DFT (PBEsol) predicts that tetragonal NaFeP in P4/nmm has a lattice constant a of 3.751 Å, a lattice constant c of 6.699 Å, a density of 3.869 g/cm³, a mean distance to the nearest neighbour of 2.434 Å and a shortest distance between two atoms of 2.192 Å. DFT (PBEsol) gives Mn_Fe in tetragonal EuFe2Si2 in I4/mmm (site fraction 1/10) a lattice constant a of 3.929 Å, a lattice constant c of 9.794 Å, a mean distance from the doped site to its 4 nearest neighbours of 2.320 Å and a change in volume per atom of 0.485 %. DFT (r2SCAN) gives CdZnSiGeAs4 in I-4 a lattice constant a of 5.780 Å and a lattice constant c of 11.14 Å. HSE06+D3 gives rhombohedral CaZnAsCl in R-3m a lattice constant a of 4.133 Å, a lattice constant c of 38.17 Å, a density of 3.808 g/cm³, a mean distance to the nearest neighbour of 2.628 Å and a mean spacing of the layers of 12.72 Å.